DFT results

AlCl2F on Al/Ir-terminated IrAl(110) with 11.7 preadsorbed F atoms/nm² (1.02 nm² cell) was studied in rev-vdW-DF2 (remark: the surface itself rearranges; an adsorbed state may be short-lived; the layer has a lower arrangement that the search missed; may include a further rebuilding of the surface), where its r(Al–F) within the adsorbate equals 1.83 Å.